DFT results

## α-cristobalite SiO2(101) surface with a single-silanol density of 4.9 nm⁻², reaction O-H* + HfCp(NMe2)3 → O-Hf(C5H5)(NMe2)2* + HNMe2 (HfCp(NMe2)3 = (cyclopentadienyl)tris(dimethylamido)hafnium), 1.63 nm² surface unit cell, gas-phase pressure of 10 Pa
transition-state theory on ωB97M-V//r2SCAN+rVV10 results
remark: r2SCAN+rVV10 missed its lab check on sticking probabilities; a lower path may exist
lg(r_net / s⁻¹) per site, competing pathways excluded, T = 150 °C: 4.1
lg(r_net / s⁻¹) per site, competing pathways excluded, T = 250 °C: 4.1
lg(r_net / s⁻¹) per site, competing pathways excluded, T = 350 °C: 3.9
lg(r_net / s⁻¹) per site, competing pathways excluded, T = 450 °C: 3.5

## amorphous HfO2 with 6.7 OH/nm², reaction O-H* + HfCp(NMe2)3 → O-Hf(C5H5)(NMe2)2* + HNMe2 (HfCp(NMe2)3 = (cyclopentadienyl)tris(dimethylamido)hafnium) at a full inhibitor layer of acetic acid (bound by AcOH + OH* → C2H3O2* + H2O; 6.7 per nm²), less one molecule per cell,, 1.19 nm² surface unit cell, gas-phase pressure of 10 Pa
transition-state theory on ωB97M-V//r2SCAN+rVV10 results
remark: not checked against measurements; a surface atom is drawn up, over an unknown barrier; from a constrained structure, not a true saddle; one patch of a glass that a learned potential made; other bonds change too; the inhibitors move aside, over an unknown barrier; the separated products may be too high; the top may be a constrained point on the way into the layer; with estimated vibrations
lg(r_net / s⁻¹) per site, competing pathways excluded, T = 150 °C: -22.6
lg(r_net / s⁻¹) per site, competing pathways excluded, T = 250 °C: -19.6
lg(r_net / s⁻¹) per site, competing pathways excluded, T = 350 °C: -17.6

## bare TiN(100), reaction [C6H6N]* + Ru(chd)(CO)3 → [C6H6N]Ru(chd)(CO)2* + CO (Ru(chd)(CO)3 = tricarbonyl(1,3-cyclohexadiene)ruthenium) at a full inhibitor layer of aniline (bound by aniline → C6H6N* + ½ H2; 4.5 per nm²), 1.78 nm² cell, gas at 10 Pa
transition-state theory on rev-vdW-DF2//r2SCAN+rVV10 results
remark: not checked against measurements; from a constrained structure, not a true saddle; the final products' energy is unknown; with estimated vibrations
lg(r_net / s⁻¹) per site, competing pathways excluded, T = 150 °C: -58.2
lg(r_net / s⁻¹) per site, competing pathways excluded, T = 250 °C: -47.7
lg(r_net / s⁻¹) per site, competing pathways excluded, T = 350 °C: -40.4

## bare W(110), reaction HfCp(NMe2)3 → Hf(C5H5)(NMe2)2* + NMe2* (HfCp(NMe2)3 = (cyclopentadienyl)tris(dimethylamido)hafnium) at a full inhibitor layer of aniline (bound by aniline → C6H6N* + ½ H2; 2.7 per nm²), 1.48 nm² cell, gas at 10 Pa
transition-state theory on r2SCAN+rVV10 results
remark: not checked against measurements; a structure isn't fully relaxed; from a constrained structure, not a true saddle; the final products' energy is unknown; with estimated vibrations
lg(r_net / s⁻¹) per site, competing pathways excluded, T = 150 °C: -44.5
lg(r_net / s⁻¹) per site, competing pathways excluded, T = 250 °C: -37.4
lg(r_net / s⁻¹) per site, competing pathways excluded, T = 350 °C: -32.5